DFT results

ZnCd3Mg2Se6 in Cm, #8, neutral Mg-site vacancy (site 2 of 2), supercell of 36 atoms by GGA-PBEsol (remark: doubtful: the moment doesn't fit the electron count, so bands are partly filled on this k-mesh) → net spin moment of the cell 0.995 μB, largest spin moment on one atom 0.124 μB
VNi2PO7 in Cm, #8, neutral O-site vacancy (site 1 of 5), supercell of 33 atoms by r²SCAN (remark: doubtful) → net spin moment of the cell 10 μB, largest spin moment on one atom 1.662 μB
double perovskite NbGdSr2O6, substitutional Y impurity at the Sr site, with 12.5% yttrium by GGA-PBEsol (remark: doubtful) → net spin moment of the cell 28.7 μB, largest spin moment on one atom 6.841 μB
Al3P2As in P-4m2, neutral Al vacancy (site 4 of 4), 48-atom cell by HSE (remark: doubtful) → net spin moment of the cell 0.500 μB, largest spin moment on one atom 0.052 μB
molybdenum triiodide (MoI3) in Pmmn, #59, neutral I-site vacancy (site 3 of 4), supercell of 32 atoms by DFT-LDA → net spin moment of the cell 1 μB, largest spin moment on one atom 2.704 μB
cesium scandium molybdate (CsScMo2O8) in P-3m1, #164, substitutional vanadium impurity at the Mo site, sublattice concentration 1/6 by r2SCAN+rVV10 → net spin moment of the cell 1 μB, largest spin moment on one atom 0.430 μB
CoRh7 in Fm-3m, #225, neutral Co antisite on the Rh site (next to 2 Co and 10 Rh), supercell of 32 atoms by HISS (remark: not the ground state; doubtful) → net spin moment of the cell 23.69 μB
monoclinic indium vanadate in C2/m, #12, substitutional Cu impurity at the In site (site 1 of 2), sublattice concentration 1/4 by r2SCAN+D3(BJ) → net spin moment of the cell 2 μB, largest spin moment on one atom 1.009 μB
ordered MgGe0.5Si0.5O3 in P2_1/c, #14, neutral Si-site vacancy, supercell of 40 atoms by GGA-PBEsol → net spin moment of the cell 4 μB, largest spin moment on one atom 0.410 μB
InHgTlCl6 in P312, #149, neutral interstitial Cl, supercell of 27 atoms by mBJ → net spin moment of the cell 1 μB, largest spin moment on one atom 0.661 μB
spinel nickel germanate, substitutional B impurity at the Ge site, sublattice concentration 1/4 by r²SCAN (remark: doubtful: the moment doesn't fit the electron count, so bands are partly filled on this k-mesh) → net spin moment of the cell 16.46 μB, largest spin moment on one atom 1.698 μB
Sn2MnBa3O9 in P-3m1, #164, neutral Mn antisite on the Sn site, supercell of 30 atoms by SOGGA → net spin moment of the cell 9.001 μB, largest spin moment on one atom 2.711 μB
Co2Ge3O8 in C2/m, #12, substitutional Sb impurity at the Ge site (site 2 of 2), sublattice concentration 1/6 by r²SCAN → net spin moment of the cell 11.09 μB, largest spin moment on one atom 2.499 μB
SnSc6MgN8 in P-42m, #111, substitutional Si impurity at the N site (next to 1 Mg and 3 Sc), sublattice concentration 1/16 by GGA-PBEsol → net spin moment of the cell 1 μB, largest spin moment on one atom 0.296 μB
Al3Ga4P7 in R3, #146, substitutional O impurity at the P site (site 3 of 3), sublattice concentration 1/21 by r²SCAN (remark: doubtful) → net spin moment of the cell 0.251 μB, largest spin moment on one atom 0.010 μB
ordered HfS0.25Se1.75 in Pm, #6, neutral Se-site vacancy (site 3 of 7), supercell of 24 atoms by optB88-vdW (remark: doubtful: the moment doesn't fit the electron count, so bands are partly filled on this k-mesh) → net spin moment of the cell 1.567 μB, largest spin moment on one atom 0.405 μB
Al4AgNi2Co in P4/mmm, #123, neutral Co-site vacancy, supercell of 32 atoms by BEEF-vdW (remark: doubtful) → net spin moment of the cell 0.002 μB
corundum-type indium(III) oxide in R-3c, #167, substitutional Be impurity at the In site, sublattice concentration 1/12 by GGA-PBEsol → net spin moment of the cell 1 μB, largest spin moment on one atom 0.216 μB
ScYLa2O6 in Pm, #6, substitutional Sr impurity at the La site (site 2 of 2), sublattice concentration 1/8 by MS1 → net spin moment of the cell 1 μB, largest spin moment on one atom 0.109 μB
RuGaF6 in R-3, neutral F vacancy, 32-atom cell by LDA+U → net spin moment of the cell 5 μB, largest spin moment on one atom 1.961 μB
Zn4Mg3O7 in Imm2, #44, neutral Zn-site vacancy (site 1 of 2), supercell of 28 atoms by r²SCAN → net spin moment of the cell 2 μB, largest spin moment on one atom 0.413 μB
ordered Ga0.25Al0.75As0.625Sb0.375 in Cm, #8, neutral Sb-site vacancy (site 2 of 3), supercell of 48 atoms by GGA-PBEsol (remark: doubtful: it relaxed to a cell whose proportions differ from the given one's by over 8%) → net spin moment of the cell 0.063 μB, largest spin moment on one atom 0.008 μB
WMn3O6 in R3, #146, neutral Mn-site vacancy (site 2 of 3), supercell of 40 atoms by r2SCAN+rVV10 → net spin moment of the cell 17 μB, largest spin moment on one atom 4.356 μB
TiClI2 in Ama2, #40, substitutional Zr impurity at the Ti site, sublattice concentration 1/8 by r²SCAN → net spin moment of the cell 6 μB